Computed values

Compound; Space group; Case; Functional; Remark; Result; measured
rhombohedral Ca2NBr (calcium nitride bromide); No. 166; -; LDA; doubtful: it includes the strain energy of another functional's geometry; formation energy per atom -1.77 eV/atom; -
antifluorite Li2S; Fm-3m; (110) surface, 4.0 Å film; r2SCAN; -; specific surface energy 0.56 J/m^2; -
monoclinic ordered W0.5Mo0.5S0.5Se1.5; No. 10; 2D sheet, 1 monolayer; rVV10; -; calculated smallest valence-to-conduction band gap at the same k-point 1.427 eV; -
K4CdBi2; R-3m; (11-20) surface, 15.2 Å film; LDA; -; E_vac − E_VBM 3.26 eV; -
PtRh4Ni3; Pmm2; -; PBEsol; -; net magnetic moment μ 0.32 μB/atom; -
CoPtNi3; R3m; -; HSEsol; -; net magnetic moment μ 0.95 μB/atom; -
triclinic Hf3 O1 Zr1; No. 1; neutral O self-interstitial (O(i)), relative to the pure elements, supercell of 30 atoms; MS0; doubtful: it includes the strain energy of another functional's geometry; defect formation enthalpy ΔHf -5.46 eV; -
Hg2As3Br; C2/c; -; MACE-MPA-0 (machine-learned potential); -; volume per atom 27.7 Å³ per atom; -
CoTi2S4; C2/m; (100) surface, 11.0 Å film; r2SCAN; doubtful; specific surface energy 2.12 J/m^2; -
trigonal Co3 Fe1 Ni2; No. 156; (11-20) face, slab thickness = 6.1 Å; PBEsol; -; net magnetic moment μ 1.54 μB/atom; -
Ruddlesden–Popper Sr3Ti2O7; -; -; r2SCAN; -; "lattice parameter a 3.902 Å; lattice constant c 20.34 Å"; a = 3.9 Å (Ruddlesden-Popper n=2)
HfSnS4; Pmc21; sheet, 2 layers; TASK; -; CBM depth below vacuum 5.91 eV; -
MgMnP; P4/nmm; (100) surface, 7.4 Å film; PET-OMat-S (machine-learned potential); -; specific surface energy 1.20 J/m^2; -
tetragonal In4 Mg4 Sn1; No. 139; neutral Sn self-interstitial (Sn(i)), 27-atom simulation cell; r2SCAN; -; maximum host-atom displacement Δr_max 0.582 Å; -
hexagonal molybdenum monophosphide; -; -; vdW-DF-cx; -; DOS within ~0.4 eV of EF 0.409 states/eV per atom; -
tetragonal LaVO4 (lanthanum orthovanadate); No. 88; (001) face, slab thickness = 5.9 Å; HISS+SOC; -; E_vac − E_VBM 8.49 eV; -